r2SCAN+U predicts that perovskite VCdO3 has an E_f of -2.02 eV per atom. DFT-PBE predicts that MoReAl2 (P4mm) has an E_f of -0.29 eV per atom.